Computed values

RPBE run on Ta3Al3C5 (Cm) finished: density of states within about 0.4 eV of the Fermi level = 0.287 states/eV per atom
DFT (LDA) run on MoVSeTe3 (No. 156) (remark: doubtful: the average over energy may be far from the value at the Fermi level itself, and can even change the other way) finished: density of states within about 0.4 eV of the Fermi level = 0.414 states/eV per atom
DFT-r2SCAN run on AlB3P2Sb2 (No. 35), Si_B (next to 2 P and 2 Sb), 1 in 12 finished: density of states within about 0.4 eV of the Fermi level = 0.108 states/eV per atom
r²SCAN+D3(BJ) run on Nb3CN2 (P-6m2), neutral N vacancy, 24-atom cell finished: density of states within about 0.4 eV of the Fermi level = 0.329 states/eV per atom
DFT (LDA) run on cupric sulfide (CuS) (No. 63), P_S (5-fold site), 16.7% P finished: density of states within about 0.4 eV of the Fermi level = 0.402 states/eV per atom
rev-vdW-DF2 run on D022 niobium trialuminide finished: density of states within about 0.4 eV of the Fermi level = 0.152 states/eV per atom
DFT-PBE run on CuHg3S4 (Pmm2) finished: density of states within about 0.4 eV of the Fermi level = 0.376 states/eV per atom
vdW-DF-C09 run on WMo2SnTe8 (Pm), As substituting for Te (site 8 of 8), 1 in 16 finished: density of states within about 0.4 eV of the Fermi level = 0.473 states/eV per atom